r2SCAN on HSE06 geometries run on rutile germanium oxide, Sb(Ge)–v(Ge), charge -2, spin 1/2, about C1 symmetry, nucleus: O with 2 Ge at 1.91 Å, with the most spin (remark: in a test radical the isotropic part was over 25% off the all-electron value) finished: ¹⁷O A_iso = -103 MHz, ¹⁷O anisotropic HFCC A_aniso (A∥ = A_iso + 2A_aniso) = -122 MHz
PBEsol on HSE06 geometries run on monoclinic hafnium dioxide [P21/c, #14], C(O)–Ca(Hf), charge 0, spin 1, on the O site with 3 Hf at a mean 2.08 Å, about C1 symmetry, nucleus: O with 3 Hf at 2.13 to 2.19 Å and 1 Ca at 2.36 Å, 2.79 Å from the atom with the most spin finished: ¹⁷O A_iso = -6.08 MHz, ¹⁷O anisotropic HFCC A_aniso (A∥ = A_iso + 2A_aniso) = -2.03 MHz, e²qQ/h for ¹⁷O = 1.19 MHz, Voronoi spin population of the atom = 0.037 electrons
HSE06 run on rutile titania [P42/mnm, #136], v(O) defect, charge 0, spin 1, about C1 symmetry, nucleus: O with 3 Ti at 1.75 to 2.03 Å, 7.2 Å from the atom with the most spin finished: ¹⁷O A_iso = 3.09 MHz, ¹⁷O anisotropic HFCC A_aniso (A∥ = A_iso + 2A_aniso) = -1.21 MHz, e²qQ/h for ¹⁷O = 1.42 MHz, asymmetry parameter of the electric-field-gradient (EFG) tensor = 0.56, Voronoi spin population of the atom = 0.013 electrons, local s-channel spin population (PAW-sphere projection) = -0.001 electrons
DD-PBE0 on HSE06 geometries run on HfZrO4 [Pc], Al on Hf's site next to Sc on Hf's site, polar orthorhombic phase, Hf and Zr in alternate (001) planes, charge -1, spin 1/2, about C1 symmetry, nucleus: O with 1 Sc at 2.04 Å, 1 Zr at 2.11 Å and 1 Hf at 2.16 Å, 2.81 Å from the atom with the most spin (remark: this charge is never the stable one) finished: ¹⁷O A_iso = -7.57 MHz, ¹⁷O anisotropic HFCC A_aniso (A∥ = A_iso + 2A_aniso) = -6.39 MHz, e²qQ/h for ¹⁷O = 1.43 MHz, Voronoi spin population of the atom = 0.036 electrons